DFT results

Crystal & Symmetry & Method & Magnetic moment [μB/atom] \\
\hline
LaAg2Al3 & P6/mmm & r²SCAN & 0.00 \\